Computed values

compound & system & theory & remark & isotropic ²⁷Al HFCC [MHz] & ²⁷Al anisotropic hyperfine constant b (A∥ = a + 2b) [MHz] \\
\hline
wurtzite aluminum nitride & B–C complex (BAl–CN), charge 0, spin 1/2, about C1 symmetry, nucleus: Al with 3 N at 1.87 to 1.90 Å and 1 C at 2.00 Å, 2.0 Å from the atom with the most spin & DD-PBE0 on HSE06 geometries & the isotropic part lacks core polarization & -21.0 & 2.48 \\